RbZn2NpCl8 (R-3) by r2SCAN+U -> magnitude of ms(Np) with SOC 3.59 μ_B, net spin moment with SOC 3.88 μB per formula unit